Formula  System  Theory  Remark  ΔrH(298 K) [eV]
reaction Ni(iPr-dad)2(g) + 6 N2H4(g) → Ni(s) + 16 HCN(g) + 20 H2(g)  iPr-dad: 1,4-diisopropyl-1,4-diazabutadiene  ωB97M(2) with measured sublimation enthalpies  the same calculation in ωB97M-V missed its lab check  16.72
reaction Ru(CH3)Cp(CO)2(g) + 2 HCHO(g) → Ru(s) + 3 C2H2(g) + 4 CO(g) + 3 H2(g)  -  CCSD(T) with measured sublimation enthalpies  -  6.91
the reaction Ti(C6H6)2(g) + 2 SiHCl3(g) + 20 H2(g) → TiSi2(s) + 12 CH4(g) + 6 HCl(g)  -  ωB97M(2) with measured sublimation enthalpies and rev-vdW-DF2's formation energy of the solid  the same calculation in ωB97M-V missed its lab check  -8.89
reaction RuCp2(g) + 15/4 Al(CH3)3(g) → RuAl(s) + 11/4 AlCp(g) + 15/2 CH4(g)  -  ωB97M(2) with measured sublimation enthalpies and rev-vdW-DF2's formation energy of the solid  the same calculation in ωB97M-V missed its lab check  -1.16
reaction 1/2 [ScI3]2(g) + 4 SiHCl3(g) → ScSi(s) + 3 SiCl3I(g) + 1/2 H2(g) + 3 HCl(g)  -  ωB97M-V with measured sublimation enthalpies and rev-vdW-DF2's formation energy of the solid  this method missed its lab check  3.52
reaction Ir(cod)Cp(g) + 23/5 N2H4(g) → Ir(s) + 46/5 HCN(g) + 11/2 H2(g) + 19/5 CH4(g)  cod: 1,5-cyclooctadiene  ωB97M(2) with measured sublimation enthalpies  the same calculation in ωB97M-V missed its lab check  3.84
reaction Pt(MeCp)(CH3)3(g) + 41/4 O2(g) → Pt(s) + 9 CO2(g) + 11/2 H2(g) + 5/2 H2O(g)  -  ωB97M-V with measured sublimation enthalpies  this method missed its lab check  -44.12
Ni(CO)4(g) + 9 AlH(CH3)2(g) → NiAl3(s) + 6 Al(CH3)3(g) + 4 CO(g) + 9/2 H2(g)  -  CCSD(T) with measured sublimation enthalpies and rev-vdW-DF2's formation energy of the solid  -  -3.75
reaction 1/8 [Al(N(CH3)2)3]2(g) + Cu(P(CH3)3)Cp(g) + 1/4 H2(g) → Cu(s) + 1/4 Al(N(CH3)2)2Cp(g) + 3/4 CpH(g) + P(CH3)3(g) + 1/4 CH3NCH2(g)  -  ωB97M(2) with measured sublimation enthalpies  the same calculation in ωB97M-V missed its lab check  0.85
the reaction Ni(acac)2(g) + SiCl4(g) + 5 H2(g) → NiSi(s) + 2 CH2CHCHCCH2(g) + 4 HCl(g) + 4 H2O(g)  acac: acetylacetonate  ωB97M-V with measured sublimation enthalpies and rev-vdW-DF2's formation energy of the solid  this method missed its lab check  4.82
reaction MoF5(g) + 17/4 SiH4(g) → MoSi2(s) + 1/4 SiF4(g) + 2 SiF2(g) + 17/2 H2(g)  -  CCSD(T) with measured sublimation enthalpies and rev-vdW-DF2's formation energy of the solid  -  -6.64
reaction 5 TiCpCl3(g) + 31/4 Si3H8(g) → Ti5Si3(s) + 5 cyclo[CH(SiH3)CHCHCHCH](g) + 15/2 SiCl2(g) + 8 H2(g) + 31/4 SiH4(g)  -  CCSD(T) with measured sublimation enthalpies and rev-vdW-DF2's formation energy of the solid  -  13.63
the reaction Ni(CH2CHCH2)2(g) + 4 SiH3N(CH3)2(g) → NiSi2(s) + 2 SiH3CH2CHCH2(g) + 4 HN(CH3)2(g) + H2(g)  -  ωB97M(2) with measured sublimation enthalpies and rev-vdW-DF2's formation energy of the solid  the same calculation in ωB97M-V missed its lab check  -0.22
the reaction 2 MoOCl4(g) + 3 H2(g) → Mo(s) + MoO2Cl2(g) + 6 HCl(g)  -  ωB97M-V with measured sublimation enthalpies  this method missed its lab check  -1.35